Computed values

- Ba3Mg3In2Ga intermetallic in #189, (11-20) plane strained biaxially by +3%, remaining dimensions unchanged: DFT-HSE06 density of electronic states g(E) within roughly 0.2 eV on either side of the Fermi level 0.827 states/eV per atom, energy relative to the unstrained structure 10.54 meV per atom, average in-plane stress (σxx + σyy)/2 (tensile > 0) 1.601 GPa